InGaZnO4 in a low-density amorphous state at 4.75 g/cm³, Ga atom (bonded to 4 O at 1.82 to 1.91 Å), defect-free, quenched sample 6 / LAK on r2SCAN geometries (remark: such values missed their lab check; a learned potential made the glass) / quadrupole coupling C_Q of ⁷¹Ga: 16.8 MHz